Mg4Sn5 (I4/mmm) by r2SCAN => V_zz at the Mg nucleus 0.16 ×10²¹ V/m², EFG asymmetry parameter η at the Mg site 0.28, modulus of the magnesium nuclear quadrupole coupling e²Qq/h 0.757 MHz, highest ν_NQR(Mg) 0.224 MHz
Mn2Rh5GeB2 (P4/mbm) by r2SCAN => 4p-projected electron count per Ge site in the occupied bands 2.8, centroid of the occupied Ge 4p PDOS (E_F = 0) -4.78 eV, 2p-projected electron count per B site in the occupied bands 2.4, centroid of the occupied B 2p PDOS (E_F = 0) -5.03 eV
ZrMn4Pt15 (#123) by r2SCAN => nearest-neighbour Mn–Pt distance 2.75 Å, distance between nearest platinum atoms 2.76 Å, nearest-neighbour Zr–Pt distance 2.78 Å
Mn(HF2)F3 (#15) by r2SCAN+U+rVV10 => volume per atom 11 Å3/atom
CH3O4PZn (#148) by r2SCAN+rVV10 => mean Bader effective charge Q_B of Zn 1.44 e, mean Bader effective charge Q_B of H 0.26 e, mean Bader effective charge Q_B of C -0.15 e, mean Bader effective charge Q_B of P 3.63 e, mean Bader effective charge Q_B of O -1.43 e
Y2Pt8Sb (#38) by r2SCAN => 4d-projected electron count per Y site in the occupied bands 1.9, centroid of the occupied Y 4d PDOS (E_F = 0) -3.15 eV, 5d-projected electron count per Pt site in the occupied bands 9.0, centroid of the occupied Pt 5d PDOS (E_F = 0) -3.43 eV, 5s-projected electron count per Sb site in the occupied bands 1.6, centroid of the occupied Sb 5s PDOS (E_F = 0) -10.68 eV
RbNaTiS3 (Cmcm) by r2SCAN+rVV10 => electron density-of-states effective mass 1.4 m0, effective density of states at the conduction band edge at 300 K 4.2e+19 cm^-3, energy of the next conduction band above the lowest one 0.70 eV, m_h 1.2 m0, density-of-states mass m_d* for holes 3.0 m0, 300 K effective density of valence-band states N_V 1.3e+20 cm^-3
Zr4Ni7Ge6 (#229) by r2SCAN => absorption cross section per unit volume of a small sphere in water from 400 to 700 nm 12 μm²/μm³, absorption cross section per unit volume of a small sphere in water from 700 to 1350 nm 4.1 μm²/μm³